Calculated properties

BaMg₂Au [Cmcm] by vdW-DF-C09 → formation energy -0.46 eV/atom
MgZn₅S₂Te₄ [Cm] by HISS → bulk modulus 57 GPa
AuP₂ [P2₁/c] by AM05 (remark: doubtful: the gap is so narrow that the bands may be crossed or inverted) → calculated band gap 0.03 eV
ZnCrP2O7 [P1] by DFT (r2SCAN) → volume 11.1 Å³/atom
MgPtIn [F4̄3m] by DFT (PBEsol) → density of states within about 0.4 eV of the Fermi level 0.429 states/eV per atom
NbSbP₂O₁₀ [P4mm] by DFT (PBEsol) → shear modulus (Hill average) 78.08 GPa, Young's modulus (Hill average) 199.8 GPa, highest zone-centre vibration of the computed cell 1148 cm⁻¹, Poisson's ratio (Hill average) 0.279, longitudinal speed of sound in a polycrystal 7.597 km/s, transverse speed of sound in a polycrystal 4.204 km/s
POCl [P4/nmm] by SCAN+rVV10 → calculated band gap 1.10 eV
Ta₃Ir₆CuAu₂ [Immm] by DFT (r2SCAN) → density 19.57 g/cm³, mean distance to the nearest neighbour 2.707 Å, lattice constant a 4.039 Å, lattice constant b 7.473 Å, lattice constant c 12.11 Å, mean distance from Cu to its 12 nearest neighbours 2.744 Å